When SrRuO3 (I4/mcm) (at 1.5 GPa) is calculated with HSE06, the highest spin magnetic moment among all atomic sites is 1.438 μ_B. Experiment gives SrRuO3 (perovskite, Pnma) at ambient pressure an ordered moment of 1.4 μB (for Ru, neutron diffraction).